{"compound": "Nb4CoIr3", "space_group": "No. 139", "method": "RPA@r2SCAN", "energy of mixing from NbIr and NbCo in the P4/mmm structure [meV/atom]": 10.52}